At the r2SCAN+rVV10 level, CsBaP3 (space group C2/m) shows a volume of 32 Å^3/atom.

According to r2SCAN meta-GGA, La<sub>2</sub>Ir<sub>4</sub>InSi<sub>3</sub> (lanthanum iridium indium silicide) (space group P-4m2, no. 115) has a volume of 19 Å^3/atom.

At the r2SCAN meta-GGA level, AgFeCr4Se8 (space group F-43m) shows a volume of 21 Å^3/atom.

At the r2SCAN meta-GGA level, NaLiPdSe<sub>2</sub> (sodium lithium palladium selenide) (space group Cmc2<sub>1</sub>, no. 36) shows a volume of 20 Å^3/atom.

According to r2SCAN+U, Mn<sub>2</sub>Li<sub>2</sub>OF<sub>6</sub> (space group P-1, no. 2) has a volume of 11 Å^3/atom.

At the r2SCAN meta-GGA level, the Ba-Ag-Zn-Ga compound Ba<sub>2</sub>Ag<sub>3</sub>ZnGa<sub>4</sub> (space group P-4m2, no. 115) shows a volume of 23 Å^3/atom.

According to r2SCAN+rVV10, HgCdBr4 (space group P-4m2) has a volume of 32 Å^3/atom.

At the r2SCAN meta-GGA level, Sr<sub>2</sub>BiAuO<sub>6</sub> (strontium bismuth gold oxide) (space group C2/m, no. 12) shows a volume of 15 Å^3/atom.

According to r2SCAN meta-GGA, Sm3SbO7 (space group Cmcm) has a volume of 14 Å^3/atom.

At the r2SCAN+rVV10 level, CsInSnI<sub>4</sub> (cesium indium tin iodide) (space group I4mm, no. 107) shows a volume of 48 Å^3/atom.

At the r2SCAN meta-GGA level, NbZn3Ga3 (space group R-3m) shows a volume of 17 Å^3/atom.

At the r2SCAN meta-GGA level, MgPd4Cu3 (space group P4/mmm) shows a volume of 14 Å^3/atom.